First-principles data

4H-silicon carbide [No. 186], point defect Li_i, 4H, q = +1, n_def = 1×10²⁰ cm⁻³, without phonon-carrier scattering, isotropic average
functional: HSE06 (partly with r2SCAN force constants) + T-matrix and Boltzmann transport
remark: the same calculation in r2SCAN missed its lab check on dopants that give free carriers; the defect's scattering is probably a little low
phonon thermal conductivity degradation (T = 300 K): 19 %
increase in thermal resistivity at 300 K: 0.49 m K/kW

α-aluminium oxide [No. 167], point defect F_O, q = -1, F relaxed off-site to a vacancy–interstitial-like geometry, no electron–phonon scattering, defect density 1e20 cm⁻³, isotropic average
functional: r2SCAN + T-matrix and Boltzmann transport
remark: this method missed its lab check on dopants that give free carriers; the defect's scattering is probably a little low
phonon thermal conductivity degradation (T = 300 K): 33 %
increase in thermal resistivity at 300 K: 13 m K/kW